[r²SCAN+rVV10] one H2O molecule on free-standing graphene with a ten-atom hole (two fused rings) whose 8 rim atoms each carry one H, at the transition state for passing through: longest O-H bond length in the molecule = 0.966 Å, pore dilation (average lateral displacement of the closest sheet atoms away from the guest species) = 0.05 Å, greatest distance by which a membrane atom is displaced = 0.71 Å, distortion energy of the sheet = 0.04 eV, total magnetic moment μ_tot (spin contribution) = 0.00 μB
[transition-state theory on rev-vdW-DF2//r²SCAN+rVV10] amorphous SiO2 with 4.1 OH per 100 Å² of surface, reaction [C2H3O2]* + CoCp2 → C5H5* + [C2H3O2]Co(C5H5) (CoCp2 = bis(cyclopentadienyl)cobalt) at a full inhibitor layer of acetic acid (bound by AcOH + OH* → C2H3O2* + H2O; 3.4 per nm²), 1.45 nm² cell, gas at 10 Pa (remark: not checked against measurements; a higher saddle may lie on the way; from a constrained structure, not a true saddle; one patch of a glass that a learned potential made; the slab has a lower form; with estimated vibrations): log10 of net reaction events per site per second at 150 °C, disregarding competing reactions = -14.1, log10 of net reaction events per site per second at 250 °C, disregarding competing reactions = -11.7, log10 of net reaction events per site per second at 350 °C, disregarding competing reactions = -10.0
[PBEsol (partly with r²SCAN force constants) + T-matrix and Boltzmann transport] c-silicon, magnesium interstitial, charge +2, no free-carrier scattering, 1e20 defects/cm³ (remark: the same calculation in r2SCAN missed its lab check on dopants that give free carriers): κL (300 K, boundary MFP 20 nm) = 11.9 W/(m K), κL (300 K, boundary MFP 100 nm) = 24.3 W/(m K), κL (300 K, boundary MFP 1000 nm) = 47.1 W/(m K)
[DFT (r2SCAN)] low-density amorphous InGaZnO4 (5.53 g/cm³), Zn atom (neighbours O at 1.88 and 1.98 Å; H at 1.60 Å; nearest metal In at 2.74 Å; 1.6 Å from the defect) at an O vacancy holding one H (charge 0; as H on metal; the missing O was bonded to 2 In, 1 Ga and 1 Zn; nearest metals Zn at 1.6 Å, In at 2.1 Å, In at 2.7 Å, Ga at 3.2 Å and Zn at 3.5 Å) (remark: not checked against measurements; a learned potential made the glass; the isotropic part lacks core polarization; this form is never the stable one in HSE06): ⁶⁷Zn isotropic hyperfine parameter A_iso = -56.1 MHz, smallest-magnitude principal value of the ⁶⁷Zn hyperfine tensor = -44.4 MHz, zinc-67 principal hyperfine parameter A of intermediate magnitude = -55.2 MHz, ⁶⁷Zn hyperfine coupling Azz (largest-magnitude principal value) = -68.8 MHz
[DFT (r2SCAN)] V_O with 2 added H near the a-HfO2/a-InGa3Zn2O8 interface, 0.1 Å into the amorphous HfO2 from interface 2 (remark: one site in one model; the defect moves or rebonds away from this site; a lower structure may be missing; the passivant doesn't stay bonded at the defect; includes a wider rearrangement of the stack; not checked against measurements): energy required to remove 2 H as free atoms, with EF at the VBM of amorphous InGa3Zn2O8 = 8.25 eV, energy released on binding 2 free H atoms, for EF at mid-gap of amorphous InGa3Zn2O8 = 6.54 eV, passivation energy gain relative to 2 free H atoms (positive = bound), for the Fermi level at EC in a-InGa3Zn2O8 = 4.84 eV
[DFT (PBEsol)] polar orthorhombic (Pca21) HfO2 with Mn on 9.38% of the cation sites and compensating vacancies on 4.69% of the O sites, stress-free, one quasi-random Hf29Mn3O61 cell, single domain, axis 1 the long one and 3 along the polarization as counted from fluorite (remark: not checked against measurements; the polar phase is strongly distorted; uncertain, as one strain is very soft): 33 component of the piezoelectric strain tensor d = 1.5 pm/V, 31 component of the piezoelectric strain tensor d = 3.4 pm/V, 32 component of the piezoelectric strain tensor d = -2.7 pm/V, 15 component of the piezoelectric strain tensor d = -7.9 pm/V, 24 component of the piezoelectric strain tensor d = 13.6 pm/V
[optB88-vdW//rev-vdW-DF2] reaction MoH2Cp2* → MoH2(Cp)* + (Cp)* on Mo(110) precovered with 6.8 O per nm², 1.75 nm² cell (remark: the same calculation in rev-vdW-DF2 missed its lab check on clean surfaces' barriers): barrier height from the adsorbed reactant to the transition state = 0.11 eV, transition-state energy referenced to the vapor-phase reactant = -2.78 eV
[r²SCAN+rVV10] (010)-oriented 180° domain boundary in polar orthorhombic HfO2, space group Pca2_1, with the tetragonal pattern reversed and the polar layers in register, which is locally Pbca, strained across the polar axis by +3% along a and 0% along b: ⟨d(Hf)⟩ in the domain interior = 2.160 Å, d_mean(Hf) at the domain wall = 2.157 Å, mean Hf bond length at the transition state for domain-wall motion = 2.199 Å
[r²SCAN+rVV10] CH3 adsorbed on bare α-Al2O3(0001), coverage 0.73 per nm², intact: surface deformation energy = 0.12 eV, distortion energy of the adsorbate, E_dist,ads = 0.02 eV, interaction energy of the deformed adsorbate and surface = -0.81 eV, non-local van der Waals contribution to the adsorption energy = -0.11 eV, ΔZPVE upon adsorption = 0.08 eV, highest normal-mode wavenumber of the adsorbate in the harmonic approximation = 3252 1/cm
[r²SCAN with semicore states] amorphous In-Ga-Zn oxide (In:Ga:Zn = 1:3:2), O atom (bonded to 1 In and 2 Ga at 1.80 to 2.21 Å), defect-free, quenched sample 2 (remark: such values missed their lab check; a learned potential made the glass): ¹⁷O quadrupolar coupling constant C_Q = 5.54 MHz
[r²SCAN+rVV10//rev-vdW-DF2] atomic H adsorbed on Ru(0001) precovered with 1.3 PhEt per nm², 1.59 nm² cell, PhEt: ethylbenzene (remark: the same calculation in rev-vdW-DF2 missed its lab check on clean surfaces): H2(g)-referenced formation energy = -0.69 eV
[r²SCAN+rVV10] clean GaAs(110) surface, C atom (bonded to H and 2 C; one of 3 alike) of intact adsorbed pyridine, coverage 0.74 per nm²: r(C-H) = 1.08 Å, length of the shortest carbon–carbon bond = 1.38 Å, C-C bond length (max) = 1.39 Å, height h above the top non-H atom of the adsorbate-free slab = 3.1 Å
[ωB97M-V/SMD//B3LYP-D4] the first transition state in the aqueous cleavage of the Si-O bond of Si(OH)F2-OSiH3 (a cluster model of SiO2) by H2SO4, 3 further explicit waters, etchant at 1 mol/L, its parts already together, associative path; at this point: Si-O forms: Wiberg bond index of the Si–O bond to the leaving group = 0.75, intrinsic atomic orbital (IAO) charge on the Si center = 2.02 e, partial charge on the leaving oxygen from intrinsic atomic orbital analysis = -1.02 e, Wiberg bond index of the forming Si–O bond = 0.22
[DD-RSH-CAM] MgO [Fm-3m], B on O's site (remark: the host's gap may be too wide): transition level (+4/+3) above Ev = 3.18 eV, transition level (+4/+3) below Ec = 5.35 eV, transition level (+3/0) above Ev = 4.95 eV, transition level (+3/0) below Ec = 3.58 eV, acceptor level (0/-1) above Ev = 6.27 eV, acceptor level (0/-1) below Ec = 2.26 eV
[rev-vdW-DF2 with HSE06 band edges] tetragonal PbTiO3 [P4mm], interstitial Na, with the pure elements as reservoirs (remark: a lower state may be missing; not checked against measurements): formation energy (EF = Eg/2) = 0.64 eV, q minimizing the formation energy E_f(q) at EF = Eg/2 above the VBM = 1 e
[hybrid DFT (HSE06)] normal Si-Si bond near the interface between Si(001) and SiO2, 0.2 Å into the amorphous SiO2 from interface 2, total charge 0, reaction: Si-Si + H2 → Si-H + H-Si (remark: one path at one site in one model; not checked against measurements): formation energy of the initial state from the neutral site and gas-phase H2 = 0.40 eV, EFS − E(site⁰) − E(H2, gas) = 0.68 eV